Relaxed structures from a DFT study of interstitial O near the interface of Al2O3 on GaN(0001)

They can include metastable forms and reference structures, such as a clean host or a free molecule. Learned potentials proposed many of the starting structures, and made any amorphous part.

A periodic cell (Al52Ga75H4N75O80, charge +2), relaxed in r2SCAN:
286
Lattice="11.4785 0 0 -0.4415 11.47 0 -0.3313 -0.3754 23.6772" pbc="T T T"
N 0.794 10.121 0.021
N 8.763 2.397 0.084
N 2.526 4.011 0.067
N 10.935 4.803 0.107
N 6.529 0.204 0.221
N 0.322 1.711 0.184
N 4.74 6.275 0.185
N 1.661 7.072 0.245
N 6.949 8.611 0.161
N 3.895 9.374 0.185
N 10.083 7.898 0.287
N 9.162 10.876 0.27
O 7.964 5.965 0.533
Ga 5.094 1.452 0.685
Ga 2.144 2.202 0.7
Ga 7.256 3.453 0.69
Ga 2.532 10.641 0.743
Ga 10.465 3.014 0.782
Ga 4.296 4.465 0.771
Ga 1.251 5.237 0.795
Ga 3.431 7.599 0.825
Ga 0.378 8.429 0.84
Ga 5.636 9.897 0.83
Ga 10.964 11.359 0.794
Ga 8.311 0.685 0.854
Ga 8.687 9.104 0.909
Ga 9.923 6.157 0.967
Ga 6.302 7.033 0.959
N 7.385 3.739 2.63
N 5.173 1.454 2.665
N 2.104 2.215 2.668
N 10.493 2.991 2.723
N 4.298 4.507 2.723
N 1.22 5.276 2.736
N 2.534 10.636 2.706
N 10.947 11.389 2.735
N 8.281 0.703 2.774
N 9.647 6.048 2.822
N 6.488 6.839 2.82
N 3.422 7.578 2.757
N 0.35 8.353 2.77
N 8.716 9.106 2.824
N 5.639 9.877 2.763
Ga 5.623 3.227 3.347
Ga 7.832 5.515 3.339
Ga 6.498 0.206 3.384
Ga 3.419 0.948 3.356
Ga 0.349 1.707 3.367
Ga 8.723 2.493 3.379
Ga 2.539 3.982 3.374
Ga 10.963 4.738 3.439
Ga 4.713 6.28 3.418
Ga 1.659 7.058 3.409
Ga 3.858 9.375 3.387
Ga 0.794 10.136 3.417
Ga 9.18 10.907 3.417
Ga 10.067 7.86 3.456
Ga 6.953 8.63 3.469
N 6.512 0.194 5.322
N 3.417 0.947 5.305
N 0.34 1.703 5.317
N 8.732 2.482 5.322
N 5.64 3.236 5.291
N 2.533 3.993 5.322
N 7.843 5.526 5.288
N 4.744 6.299 5.342
N 1.655 7.051 5.347
N 3.861 9.367 5.329
N 10.942 4.755 5.364
N 10.058 7.827 5.375
N 6.963 8.609 5.383
N 0.779 10.117 5.351
N 9.18 10.895 5.354
Ga 4.306 4.502 5.947
Ga 11.387 -0.073 6.008
Ga 8.281 0.694 5.977
Ga 5.179 1.458 5.96
Ga 2.096 2.209 5.985
Ga 10.502 2.965 5.997
Ga 7.402 3.751 5.96
Ga 1.226 5.271 6.012
Ga 9.602 6.032 5.98
Ga 6.527 6.804 5.963
Ga 3.419 7.583 5.976
Ga 0.347 8.336 6.015
Ga 8.743 9.114 6.013
Ga 5.621 9.888 5.987
Ga 2.539 10.641 5.988
N 8.289 0.676 7.92
N 5.172 1.456 7.897
N 2.092 2.204 7.937
N 10.515 2.955 7.944
N 7.411 3.746 7.9
N 4.311 4.513 7.878
N 9.602 6.026 7.92
N 6.54 6.818 7.897
N 3.421 7.581 7.911
N 8.763 9.101 7.946
N 5.626 9.89 7.92
N 2.528 10.634 7.928
N -0.078 -0.091 7.954
N 1.216 5.266 7.968
N 0.346 8.318 7.954
Ga 5.634 3.237 8.515
Ga 4.767 6.305 8.497
Ga 6.974 8.621 8.531
Ga 6.509 0.211 8.57
Ga 3.42 0.935 8.59
Ga 0.346 1.672 8.639
Ga 8.734 2.458 8.551
Ga 2.57 3.979 8.553
Ga 10.901 4.752 8.588
Ga 7.839 5.532 8.569
Ga 1.675 7.061 8.594
Ga 10.063 7.792 8.6
Ga 3.858 9.37 8.556
Ga 0.787 10.09 8.628
Ga 9.192 10.89 8.598
N 5.631 3.254 10.434
N 4.78 6.324 10.413
N 6.486 0.255 10.511
N 3.397 0.925 10.537
N 8.74 2.456 10.481
N 2.602 3.975 10.504
N 7.812 5.536 10.522
N 10.068 7.756 10.544
N 6.987 8.668 10.455
N 3.852 9.379 10.487
N 9.215 10.893 10.537
N 0.344 1.636 10.623
N 10.876 4.746 10.554
N 1.698 7.032 10.566
N 0.798 10.023 10.584
Ga 1.225 5.217 11.004
Ga 10.475 2.93 11.144
Ga 7.392 3.723 11.053
Ga 4.377 4.56 11.071
Ga 6.508 6.87 11.079
Ga 3.489 7.591 11.095
Ga 8.771 9.115 11.101
Ga 5.632 9.927 11.069
Ga 8.277 0.678 11.189
Ga 5.139 1.523 11.176
Ga 2.121 2.213 11.199
Ga 2.535 10.614 11.213
Ga 9.535 6.022 11.275
Ga 0.338 8.241 11.26
Ga -0.513 11.276 11.312
H 8.315 0.628 12.722
O 1.12 5.024 12.831
O 6.585 7.384 12.839
O 4.767 1.938 12.949
O 7.319 3.355 12.869
O 4.793 4.784 12.905
O 3.889 7.51 12.891
O 9.078 8.966 12.926
O 5.342 10.001 12.88
O 1.829 2.44 13.032
O 10.404 2.997 13.075
O 9.036 6.132 13.124
O -0.247 10.711 13.102
O 2.559 10.831 13.089
O 0.23 7.853 13.159
Al 5.609 3.306 13.732
Al 8.145 7.672 13.661
Al 0.521 3.585 13.781
Al 5.3 8.388 13.806
Al 8.737 2.886 13.873
Al 4.043 6.065 13.911
Al 0.856 6.379 13.925
Al 4.168 10.898 13.936
Al 10.576 9.198 14.069
Al 1.143 11.128 14.308
Al 2.861 2.382 14.49
O 8.669 1.325 14.76
O -0.275 5.231 14.811
O 2.441 6.194 14.752
Al 9.357 5.728 14.889
O 6.971 8.62 14.855
O 5.548 0.464 15.007
O 4.114 3.598 14.963
O 4.253 9.421 14.969
O 5.085 6.854 15.071
O 9.658 7.618 15.09
O 3.061 0.734 15.21
O 0.437 0.773 15.19
O 6.653 2.964 15.211
O 8.982 4.014 15.161
O 0.725 9.611 15.229
O 9.454 10.238 15.228
O 1.375 3.141 15.348
Al 10.162 0.495 15.371
Al 7.034 1.169 15.587
O 7.548 5.945 15.651
Al 7.964 9.641 15.939
Al 6.51 7.316 16.119
Al 7.467 4.215 16.246
Al 4.511 0.836 16.486
Al 2.443 6.497 16.493
Al 0.639 1.982 16.624
Al -0.12 5.068 16.605
O 7.256 11.088 16.563
Al 4.316 3.958 16.679
Al 4.088 9.162 16.655
O 10.343 1.443 16.846
O 9.762 5.822 16.945
O 0.764 6.516 16.883
O 2.614 8.213 16.861
Al 0.991 9.074 16.879
Al 9.629 7.609 16.983
O 7.983 8.272 17.084
O 6.149 1.441 17.208
O 3.811 2.366 17.255
O 5.901 4.522 17.296
O 3.22 5.203 17.412
O 5.346 8.063 17.355
O 10.781 8.881 17.429
O 0.023 3.57 17.505
O 3.988 10.753 17.464
O 8.506 3.813 17.743
Al 9.539 2.441 18.018
Al 7.135 0.355 18.075
O 1.529 1.417 18.139
O 1.565 9.847 18.471
Al 9.088 5.357 18.628
O 8.481 1.177 18.765
Al 3.237 2.296 18.915
O 9.69 7.202 19.008
Al 5.85 4.626 19.078
Al 5.075 7.674 19.056
Al 10.274 9.297 19.093
Al 1.533 -0.033 19.198
O 5.912 10.776 19.262
O -0.628 11.015 19.279
Al 0.305 3.458 19.368
O 2.13 3.678 19.37
Al 2.919 5.319 19.357
O 4.647 6.004 19.408
O 8.688 10.108 19.366
Al 4.094 10.65 19.353
O 10.556 2.189 19.49
O 10.697 4.947 19.472
O 1.668 6.638 19.46
O 3.756 8.807 19.455
O 3.395 0.6 19.603
O 4.802 3.278 19.647
O 7.499 5.203 19.596
Al 1.944 8.442 19.644
Al 9.864 0.486 19.658
Al -0.198 6.666 19.806
Al 7.118 9.657 19.856
O 6.508 8.056 19.951
O 0.11 8.504 20.074
O 1.569 -0.285 21.126
O 0.532 3.601 21.319
O 3.042 5.143 21.311
O 3.979 10.632 21.336
O 9.326 0.608 21.398
O 6.738 2.141 21.356
Al 7.608 5.069 21.392
O 3.403 2.285 21.547
Al 5.206 2.936 21.496
O 8.996 3.824 21.493
O 5.792 4.781 21.549
O 2.032 8.643 21.474
O 10.787 6.321 21.561
O 7.25 9.719 21.636
Al 3.154 0.457 21.653
O 10.02 9.238 21.743
Al 0.468 9.586 21.743
Al 2.233 3.639 21.841
O 7.999 6.827 21.785
O 4.829 7.641 21.767
Al 8.368 2.106 21.858
Al 10.615 4.525 21.867
Al 6.627 8.038 21.88
Al 4.466 5.906 21.982
Al 3.658 9.01 21.996
Al 9.617 7.508 22.13
Al 8.767 10.458 22.123
H -0.029 1.316 22.839
H 6.223 -0.206 22.876
H 1.328 6.731 22.901
N 7.435 4.644 23.327
N 3.058 0.51 23.64
N 5.178 2.819 23.642

A periodic cell (Al52Ga75H4N75O80, charge +2), relaxed in r2SCAN:
286
Lattice="11.4785 0 0 -0.4415 11.47 0 -0.3313 -0.3754 23.6772" pbc="T T T"
N 5.609 3.252 0
N 0.795 10.109 0.029
N 8.764 2.409 0.111
N 2.56 3.995 0.062
N 11.018 4.772 0.109
N 4.661 6.285 0.143
N 6.946 8.639 0.139
N 6.539 0.212 0.229
N 0.338 1.694 0.189
N 1.65 7.073 0.249
N 3.894 9.384 0.179
N 10.045 7.839 0.295
N 9.169 10.867 0.274
O 8.242 5.193 0.593
Ga 5.121 1.477 0.684
Ga 2.159 2.198 0.705
Ga 2.539 10.645 0.744
Ga 10.494 3.004 0.787
Ga 7.302 3.384 0.838
Ga 4.32 4.477 0.766
Ga 1.302 5.228 0.799
Ga 6.333 6.959 0.797
Ga 3.422 7.611 0.819
Ga 0.361 8.412 0.842
Ga 5.637 9.894 0.831
Ga 10.971 11.347 0.802
Ga 8.325 0.669 0.864
Ga 8.679 9.09 0.907
Ga 9.991 6.087 0.991
N 5.188 1.444 2.67
N 2.12 2.208 2.673
N 10.512 2.978 2.731
N 7.401 3.686 2.734
N 4.319 4.496 2.72
N 1.245 5.266 2.74
N 6.536 6.791 2.699
N 2.545 10.629 2.705
N 10.958 11.378 2.741
N 8.298 0.685 2.783
N 9.682 6.031 2.841
N 3.44 7.571 2.751
N 0.361 8.341 2.771
N 8.731 9.089 2.818
N 5.652 9.863 2.761
Ga 7.859 5.503 3.337
Ga 6.512 0.189 3.388
Ga 3.433 0.937 3.357
Ga 0.369 1.694 3.374
Ga 8.764 2.455 3.424
Ga 5.615 3.207 3.382
Ga 2.561 3.975 3.378
Ga 4.757 6.277 3.375
Ga 1.68 7.05 3.409
Ga 6.961 8.584 3.422
Ga 3.87 9.366 3.383
Ga 0.807 10.124 3.417
Ga 9.193 10.884 3.421
Ga 10.993 4.721 3.456
Ga 10.082 7.845 3.457
N 6.526 0.183 5.325
N 3.432 0.937 5.307
N 0.357 1.691 5.323
N 5.648 3.224 5.316
N 2.549 3.984 5.326
N 7.859 5.518 5.286
N 4.768 6.292 5.311
N 1.67 7.042 5.347
N 6.973 8.587 5.349
N 3.873 9.359 5.324
N 8.755 2.465 5.353
N 10.96 4.741 5.378
N 10.073 7.816 5.376
N 0.792 10.106 5.351
N 9.193 10.881 5.357
Ga 4.32 4.504 5.946
Ga -0.078 -0.085 6.011
Ga 8.294 0.675 5.987
Ga 5.191 1.442 5.969
Ga 2.113 2.2 5.989
Ga 10.526 2.953 6.015
Ga 7.418 3.742 5.963
Ga 1.243 5.263 6.017
Ga 9.617 6.022 5.981
Ga 6.541 6.793 5.958
Ga 3.44 7.571 5.963
Ga 0.361 8.326 6.015
Ga 8.748 9.097 6.002
Ga 5.638 9.869 5.973
Ga 2.552 10.631 5.988
N 8.3 0.667 7.927
N 5.183 1.448 7.904
N 2.104 2.198 7.94
N 7.424 3.74 7.902
N 4.321 4.512 7.877
N 9.613 6.019 7.921
N 6.551 6.811 7.892
N 3.434 7.573 7.902
N 8.771 9.092 7.938
N 5.639 9.88 7.911
N 2.539 10.628 7.928
N -0.067 -0.097 7.957
N 10.529 2.947 7.958
N 1.228 5.26 7.973
N 0.357 8.312 7.955
Ga 5.644 3.233 8.511
Ga 4.778 6.302 8.496
Ga 6.984 8.613 8.528
Ga 3.87 9.362 8.549
Ga 6.519 0.2 8.57
Ga 3.43 0.929 8.594
Ga 0.36 1.664 8.646
Ga 8.744 2.45 8.555
Ga 2.581 3.974 8.556
Ga 10.913 4.748 8.592
Ga 7.85 5.527 8.569
Ga 1.689 7.056 8.592
Ga 10.073 7.786 8.597
Ga 0.798 10.083 8.629
Ga 9.203 10.88 8.596
N 5.639 3.253 10.43
N 4.788 6.323 10.411
N 6.495 0.25 10.509
N 3.404 0.924 10.54
N 8.746 2.451 10.484
N 2.609 3.973 10.508
N 7.82 5.534 10.522
N 10.076 7.754 10.543
N 6.995 8.664 10.452
N 3.859 9.376 10.482
N 9.224 10.889 10.535
N 0.353 1.634 10.63
N 10.883 4.745 10.558
N 1.706 7.031 10.565
N 0.806 10.021 10.585
Ga 1.233 5.216 11.005
Ga 10.482 2.929 11.145
Ga 7.399 3.72 11.052
Ga 4.385 4.559 11.067
Ga 6.515 6.867 11.079
Ga 3.496 7.589 11.093
Ga 8.778 9.112 11.099
Ga 5.639 9.922 11.064
Ga 8.285 0.671 11.189
Ga 5.15 1.521 11.171
Ga 2.13 2.212 11.208
Ga 2.543 10.612 11.213
Ga 9.541 6.022 11.277
Ga 0.345 8.239 11.259
Ga -0.505 11.275 11.311
H 8.322 0.616 12.722
O 1.118 5.032 12.832
O 6.588 7.386 12.839
O 4.782 1.941 12.94
O 7.322 3.363 12.869
O 4.799 4.79 12.9
O 3.891 7.509 12.889
O 9.079 8.972 12.925
O 5.345 9.998 12.875
O 1.827 2.451 13.041
O 10.401 3.005 13.077
O 9.036 6.138 13.127
O -0.245 10.721 13.103
O 2.561 10.836 13.09
O 0.23 7.862 13.16
Al 5.607 3.313 13.725
Al 8.146 7.68 13.662
Al 0.512 3.598 13.782
Al 5.3 8.386 13.803
Al 8.736 2.899 13.873
Al 4.041 6.064 13.911
Al 0.851 6.388 13.926
Al 4.172 10.895 13.925
Al 10.576 9.21 14.069
Al 1.14 11.144 14.31
Al 2.842 2.401 14.509
O 2.438 6.203 14.75
O 8.659 1.337 14.757
O -0.284 5.239 14.808
Al 9.35 5.737 14.893
O 6.967 8.627 14.854
O 5.536 0.47 14.999
O 4.102 3.619 14.956
O 4.251 9.424 14.964
O 5.082 6.856 15.07
O 9.653 7.627 15.094
O 3.042 0.748 15.21
O 0.426 0.787 15.191
O 6.639 2.979 15.211
O 8.974 4.022 15.168
O 0.719 9.625 15.23
O 9.447 10.25 15.226
Al 10.151 0.507 15.371
O 1.357 3.159 15.357
Al 7.021 1.181 15.578
O 7.544 5.956 15.655
Al 7.956 9.652 15.938
Al 6.504 7.326 16.12
Al 7.454 4.228 16.25
Al 4.496 0.844 16.474
Al 2.435 6.511 16.488
Al 0.624 1.994 16.628
Al -0.127 5.078 16.602
O 7.244 11.102 16.557
Al 4.311 3.971 16.676
Al 4.078 9.173 16.65
O 10.33 1.458 16.847
O 9.757 5.831 16.949
O 0.754 6.531 16.868
O 2.604 8.226 16.86
Al 0.982 9.086 16.879
Al 9.622 7.621 16.988
O 7.976 8.286 17.086
O 6.132 1.455 17.196
O 3.792 2.376 17.231
O 5.889 4.541 17.302
O 3.202 5.21 17.407
O 5.337 8.076 17.351
O 10.772 8.899 17.432
O 0.005 3.586 17.516
O 3.969 10.765 17.457
O 8.488 3.828 17.75
Al 9.524 2.457 18.018
Al 7.121 0.376 18.065
O 1.518 1.425 18.135
O 1.548 9.861 18.474
Al 9.072 5.373 18.631
O 8.469 1.188 18.76
Al 3.219 2.304 18.89
O 9.682 7.211 19.005
Al 5.827 4.643 19.091
Al 5.06 7.693 19.052
Al 10.272 9.326 19.093
Al 1.526 -0.018 19.205
O 5.896 10.798 19.246
Al 2.893 5.328 19.344
Al 4.08 10.664 19.346
O -0.637 11.044 19.297
Al 0.286 3.472 19.378
O 2.111 3.679 19.366
O 4.62 6.025 19.403
O 1.641 6.65 19.447
O 3.739 8.821 19.446
O 8.686 10.129 19.375
O 10.527 2.215 19.501
O 10.664 4.95 19.502
O 3.382 0.616 19.603
O 4.779 3.271 19.611
O 7.482 5.239 19.595
Al 1.929 8.452 19.642
Al 9.847 0.512 19.672
Al -0.216 6.678 19.813
Al 7.107 9.694 19.846
O 6.488 8.097 19.947
O 0.093 8.52 20.082
O 1.572 -0.271 21.139
O 6.722 2.108 21.333
O 0.515 3.602 21.32
O 3.004 5.151 21.283
O 3.976 10.637 21.327
O 9.317 0.646 21.416
Al 7.551 5.147 21.397
Al 5.214 2.942 21.452
O 5.752 4.769 21.475
O 2.025 8.649 21.47
O 3.429 2.299 21.567
O 8.902 3.911 21.619
O 10.786 6.335 21.571
O 7.233 9.778 21.624
Al 3.164 0.469 21.657
O 8.006 6.919 21.724
Al 2.227 3.64 21.835
O 4.822 7.649 21.755
O 10.018 9.26 21.762
Al 0.468 9.599 21.751
Al 8.334 2.14 21.889
Al 10.595 4.537 21.875
Al 4.432 5.909 21.945
Al 6.606 8.106 21.871
Al 3.65 9.018 21.993
Al 9.631 7.534 22.137
Al 8.761 10.485 22.126
H -0.014 1.302 22.845
H 6.24 -0.198 22.884
H 1.32 6.726 22.905
N 7.194 5.418 23.363
N 3.084 0.521 23.644

A periodic cell (Al52Ga75H4N75O80, charge +2, net moment 2 μB), relaxed in r2SCAN:
286
Lattice="11.4785 0 0 -0.4415 11.47 0 -0.3313 -0.3754 23.6772" pbc="T T T"
N 0.801 10.084 0.016
N 2.521 4.014 0.064
N 10.917 4.797 0.099
N 6.976 8.549 0.145
N 6.549 0.197 0.212
N 0.358 1.683 0.163
N 4.765 6.27 0.179
N 1.684 7.063 0.232
N 3.916 9.37 0.17
Ga 7.38 3.641 0.336
O 7.84 5.503 0.308
N 10.032 7.817 0.286
N 9.174 10.881 0.253
Ga 5.159 1.498 0.661
Ga 2.171 2.199 0.688
Ga 10.503 2.998 0.724
Ga 2.552 10.633 0.722
Ga 8.326 0.726 0.799
Ga 4.295 4.484 0.752
Ga 1.214 5.249 0.78
Ga 6.493 6.82 0.846
Ga 3.472 7.59 0.81
Ga 0.347 8.364 0.817
Ga 5.67 9.852 0.81
Ga 10.983 11.335 0.778
Ga 9.628 6.022 0.863
Ga 8.692 9.092 0.882
N 7.745 3.384 2.277
N 8.32 0.63 2.735
N 5.186 1.489 2.659
N 2.137 2.216 2.659
N 10.581 2.963 2.684
N 4.209 4.549 2.712
N 1.175 5.293 2.722
N 3.418 7.592 2.745
N 5.633 9.919 2.744
N 2.541 10.635 2.687
N 10.967 11.376 2.721
N 9.592 6.031 2.786
N 6.476 6.907 2.77
N 0.351 8.345 2.75
N 8.724 9.079 2.802
N 7.019 4.117 3.01
Ga 3.426 0.928 3.342
Ga 6.515 0.232 3.369
Ga 0.412 1.68 3.355
Ga 8.947 2.292 3.407
Ga 2.467 4.008 3.365
Ga 10.924 4.75 3.41
Ga 4.719 6.315 3.391
Ga 1.66 7.062 3.394
Ga 10.083 7.835 3.414
Ga 6.934 8.677 3.432
Ga 3.864 9.382 3.371
Ga 0.807 10.119 3.397
Ga 9.213 10.847 3.398
Ga 5.341 3.217 3.471
Ga 7.842 5.811 3.515
N 6.514 0.213 5.31
N 3.418 0.949 5.296
N 0.343 1.704 5.306
N 8.737 2.486 5.298
N 2.516 4.002 5.317
N 10.927 4.763 5.347
N 4.746 6.311 5.328
N 1.654 7.056 5.335
N 10.061 7.828 5.349
N 3.863 9.377 5.316
N 0.781 10.119 5.335
N 9.184 10.897 5.337
N 5.586 3.237 5.361
N 7.844 5.586 5.394
N 6.959 8.626 5.36
Ga 7.389 3.764 5.935
Ga 11.391 -0.073 5.998
Ga 8.282 0.687 5.977
Ga 5.168 1.442 5.99
Ga 2.098 2.214 5.983
Ga 10.515 2.977 5.998
Ga 4.271 4.539 5.978
Ga 1.212 5.281 6.005
Ga 9.627 6.054 6.017
Ga 6.495 6.85 6.007
Ga 3.415 7.595 5.965
Ga 0.345 8.341 6.001
Ga 8.743 9.113 5.997
Ga 5.622 9.902 5.976
Ga 2.537 10.642 5.981
N -0.078 -0.084 7.943
N 8.29 0.683 7.912
N 5.168 1.457 7.914
N 2.092 2.211 7.931
N 10.515 2.963 7.938
N 7.409 3.752 7.878
N 4.3 4.532 7.895
N 9.609 6.037 7.941
N 6.526 6.838 7.924
N 3.417 7.592 7.902
N 0.343 8.327 7.942
N 8.761 9.106 7.932
N 5.626 9.901 7.911
N 2.527 10.642 7.92
N 1.211 5.273 7.962
Ga 8.731 2.467 8.541
Ga 5.63 3.248 8.508
Ga 4.753 6.322 8.513
Ga 6.974 8.64 8.535
Ga 6.51 0.216 8.574
Ga 3.413 0.94 8.594
Ga 0.346 1.676 8.633
Ga 2.56 3.987 8.557
Ga 10.903 4.759 8.594
Ga 7.835 5.54 8.56
Ga 1.671 7.071 8.586
Ga 10.065 7.808 8.603
Ga 3.857 9.38 8.55
Ga 0.787 10.096 8.619
Ga 9.194 10.895 8.588
N 5.631 3.263 10.426
N 4.774 6.333 10.422
N 6.491 0.26 10.511
N 3.395 0.933 10.537
N 8.74 2.465 10.468
N 2.599 3.979 10.506
N 7.811 5.542 10.513
N 10.069 7.768 10.543
N 6.989 8.677 10.456
N 3.853 9.386 10.483
N 9.215 10.901 10.528
N 0.344 1.642 10.618
N 10.878 4.752 10.556
N 1.697 7.04 10.559
N 0.799 10.03 10.575
Ga 7.392 3.73 11.044
Ga 1.228 5.226 11
Ga 10.476 2.935 11.134
Ga 4.376 4.565 11.068
Ga 6.508 6.876 11.07
Ga 3.485 7.6 11.095
Ga 8.772 9.124 11.097
Ga 5.634 9.932 11.065
Ga 8.282 0.686 11.18
Ga 5.144 1.528 11.163
Ga 2.12 2.218 11.202
Ga 2.536 10.621 11.206
Ga 9.535 6.03 11.263
Ga 0.34 8.249 11.252
Ga -0.512 11.281 11.3
H 8.333 0.655 12.714
O 1.133 5.029 12.826
O 6.582 7.384 12.833
O 4.78 1.931 12.936
O 7.321 3.361 12.858
O 4.789 4.785 12.903
O 3.879 7.513 12.893
O 9.075 8.973 12.921
O 5.346 9.997 12.877
O 1.822 2.444 13.039
O 10.404 3 13.064
O 9.036 6.138 13.112
O -0.247 10.714 13.092
O 2.562 10.841 13.084
O 0.237 7.861 13.154
Al 8.143 7.675 13.648
Al 5.607 3.303 13.716
Al 0.513 3.595 13.774
Al 5.299 8.383 13.801
Al 8.736 2.881 13.856
Al 4.038 6.066 13.909
Al 0.862 6.386 13.914
Al 4.172 10.891 13.925
Al 10.577 9.2 14.058
Al 1.142 11.142 14.292
Al 2.84 2.39 14.504
O 8.671 1.328 14.762
O -0.274 5.234 14.791
O 2.438 6.197 14.76
O 6.972 8.62 14.847
Al 9.361 5.731 14.873
O 5.538 0.462 15
O 4.104 3.594 14.952
O 4.249 9.417 14.963
O 8.989 4.012 15.143
O 5.087 6.853 15.063
O 9.674 7.622 15.075
O 3.042 0.745 15.217
O 0.427 0.787 15.169
O 6.652 2.959 15.193
O 0.737 9.633 15.222
O 9.456 10.233 15.222
Al 10.157 0.487 15.366
O 1.353 3.157 15.362
Al 7.028 1.167 15.576
O 7.553 5.944 15.629
Al 7.964 9.639 15.933
Al 6.516 7.312 16.107
Al 7.472 4.211 16.219
Al 4.505 0.832 16.478
Al 2.434 6.483 16.506
Al 0.63 1.96 16.623
Al -0.122 5.025 16.58
Al 4.084 9.151 16.648
O 7.253 11.088 16.552
Al 4.314 3.952 16.663
O 10.347 1.384 16.871
O 9.768 5.819 16.908
O 0.771 6.441 16.928
O 2.6 8.206 16.858
Al 1.011 9.124 16.875
Al 9.651 7.612 16.96
O 7.998 8.263 17.068
O 6.143 1.441 17.197
O 3.808 2.365 17.248
O 5.902 4.52 17.253
O 5.351 8.06 17.344
O 3.238 5.196 17.413
O 10.808 8.88 17.411
O -0.039 3.53 17.504
O 3.986 10.747 17.453
O 8.509 3.807 17.719
Al 9.564 2.451 18.002
Al 7.138 0.362 18.064
O 1.529 1.414 18.139
O 1.585 9.86 18.472
Al 9.101 5.366 18.574
O 8.48 1.191 18.754
Al 3.221 2.295 18.901
Al 5.847 4.641 19.021
O 9.71 7.207 18.973
Al 5.088 7.678 19.05
Al 10.285 9.282 19.077
Al 1.542 -0.032 19.209
O 5.918 10.779 19.249
O 8.696 10.101 19.327
Al 4.099 10.65 19.343
O -0.615 11.003 19.272
Al 0.293 3.462 19.378
O 2.118 3.679 19.359
Al 2.939 5.309 19.359
O 4.666 6.008 19.397
O 3.765 8.806 19.44
O 10.541 2.193 19.511
O 10.683 4.947 19.454
O 7.492 5.255 19.502
O 1.689 6.628 19.472
Al 9.868 0.467 19.615
O 3.404 0.606 19.596
O 4.802 3.311 19.629
Al 1.957 8.435 19.635
Al -0.184 6.661 19.785
Al 7.128 9.663 19.842
O 6.52 8.063 19.941
O 0.124 8.498 20.057
O 1.582 -0.283 21.131
O 9.333 0.588 21.347
O 6.737 2.133 21.315
O 0.522 3.628 21.316
O 3.096 5.114 21.301
Al 7.612 5.16 21.269
O 3.99 10.627 21.321
O 3.414 2.291 21.535
Al 5.217 2.963 21.453
O 8.909 3.923 21.536
O 10.793 6.327 21.541
O 2.045 8.643 21.461
O 5.889 4.796 21.584
O 7.261 9.725 21.621
Al 3.175 0.46 21.651
Al 8.391 2.105 21.748
O 4.841 7.635 21.747
O 10.03 9.226 21.732
Al 0.482 9.576 21.739
Al 2.235 3.642 21.842
O 8.009 6.836 21.754
Al 10.594 4.545 21.878
Al 6.633 8.05 21.878
Al 4.512 5.894 21.986
Al 3.672 9.004 21.984
Al 9.628 7.504 22.133
Al 8.783 10.455 22.108
H 0.018 1.276 22.818
H 6.23 -0.208 22.866
H 1.354 6.723 22.888
N 3.105 0.521 23.639
N 8.482 2.051 23.63
N 5.24 2.889 23.607
